Computed values

| formula | space group | case | method | result |
|---|---|---|---|---|
| CoAl | Pm-3m | randomly placed Al vacancies, 2.8 per 100 lattice sites, or 6% of the Al sites, begun with parallel moments | DFT-PBEsol | shortest Al–Al distance 2.74 Å; closest Al···Co contact 2.37 Å; shortest Co–Co distance 2.59 Å |
| Ni3Al | Pm-3m | randomly placed Al atoms on Ni sites, 2.9 per 100 lattice sites, or 4% of the Ni sites, begun with parallel moments | DFT-PBEsol | shortest Al–Al distance 2.55 Å; closest Al···Ni contact 2.36 Å; shortest Ni–Ni distance 2.42 Å |
| NiAl | Pm-3m | randomly distributed Si_Al substitutional defects, 25.0 per 100 lattice sites, or 50% of the Al sites | DFT-PBEsol | shortest Al–Al distance 2.71 Å; closest Al···Si contact 2.61 Å; closest Al···Ni contact 2.39 Å; shortest Si–Si distance 2.67 Å; closest Si···Ni contact 2.30 Å; shortest Ni–Ni distance 2.55 Å |